{"formula": "Pd2FeNa", "sg": "Fm-3m", "xc": "r²SCAN", "ρ [g/cm3]": 8.01, "E_hull (compound itself excluded from the hull) [meV per atom]": 185, "crystal binding energy relative to isolated atoms [eV/atom]": 3.43, "N(EF) [per eV per atom]": 0.69}
{"formula": "Na2NiTi5O12", "sg": "Pm", "xc": "r2SCAN+rVV10", "shear modulus [GPa]": 28, "elastic modulus (E) [GPa]": 76}